First-principles data

Task: estimate the HSE06 hybrid DFT result for an O vacancy near the interface of amorphous Al2O3 on β-Ga2O3(-201) (3.4 Å into the amorphous Al2O3 from interface 1, at a site bonded to 3 Al) (remark: one site in one model; a lower structure may be missing; this method missed its lab check).
Answer: transition level above valence band of β-Ga2O3 (+2/0) 4.06 eV, transition level below conduction band of β-Ga2O3 (+2/0) 0.14 eV, transition level above valence band of amorphous Al2O3 (+2/0) 3.38 eV and transition level below conduction band of amorphous Al2O3 (+2/0) 2.06 eV

Q: What does r2SCAN meta-GGA give for an O vacancy with 2 H atoms added near the interface between amorphous SiO2 and β-Ga2O3(-201) (1.0 Å into the β-Ga2O3 from interface 1) (remark: one site in one model; a metastable level in HSE06; the passivant doesn't stay bonded at the defect; its depth differs with its charge; the same calculation in HSE06 missed its lab check)?
A: The transition level above valence band of β-Ga2O3 (+2/+1) is 2.91 eV.